DFT results

Q: What does MS-B86bl give for NiZnAu12Nb2 (No. 139) (remark: doubtful: it includes the strain energy of another functional's geometry)?
A: The formation energy referenced to the P4/mmm phases of NbAu6Ni and NbAu6Zn is -3.407 meV atom⁻¹.